Task: estimate the HSE06 result for Y4Cu4W7O29(SeO3) (#1) (remark: the magnetic order is undecided).
Answer: net magnetization 0.04 Bohr magnetons per atom

Q: What does HSE06+D3 give for gallium sesquitelluride (Ga2Te3) (#9)?
A: The net magnetization is 0.00 Bohr magnetons per atom.

Q: What does r2SCAN+U give for V5W3O20 (#1) (remark: the magnetic order is undecided)?
A: The net magnetization is 0.11 Bohr magnetons per atom.

Q: What does r²SCAN give for Mn6BP (#5)?
A: The net magnetization is 0.00 Bohr magnetons per atom.

Q: What does r²SCAN give for cubic Laves phase YCo2 (Fd-3m)?
A: The net magnetization is 0.67 Bohr magnetons per atom.
In experiments on YCo2 (amorphous), the saturation moment per atom is 1.07 μB (per Co atom, extrapolated to 0 K).

Task: estimate the r2SCAN+rVV10 result for ScZr2Bi (I-4) (remark: the magnetic order is undecided).
Answer: net magnetization 0.12 Bohr magnetons per atom

Task: estimate the r²SCAN result for Cu2CdSnTe2S2 (#5).
Answer: net magnetization 0.00 Bohr magnetons per atom

Q: What does LDA give for Nb5C2 (#15)?
A: The net magnetization is 0.00 Bohr magnetons per atom.

Q: What does r2SCAN+rVV10 give for ordered Hf0.875Zr0.125O2 (#2)?
A: The net magnetization is 0.00 Bohr magnetons per atom.

Q: What does r2SCAN+rVV10 give for AgBi4Te7 (P-3m1)?
A: The net magnetization is 0.00 Bohr magnetons per atom.

Q: What does r2SCAN+rVV10 give for Cd2Sn2Sb3P (#5)?
A: The net magnetization is 0.00 Bohr magnetons per atom.

Q: What does r2SCAN+rVV10 give for HgMnCl4 (#10)?
A: The net magnetization is 0.00 Bohr magnetons per atom.

Task: estimate the r2SCAN+rVV10 result for GaSiO3 (#96).
Answer: net magnetization 0.00 Bohr magnetons per atom

Task: estimate the r2SCANh result for ordered Ga0.5Al0.5N (#156).
Answer: net magnetization 0.00 Bohr magnetons per atom

Q: What does r²SCAN give for CoRuO4 (#65)?
A: The net magnetization is 0.00 Bohr magnetons per atom.

Task: estimate the PBEsol result for Ba6Ca7 (#12).
Answer: net magnetization 0.00 Bohr magnetons per atom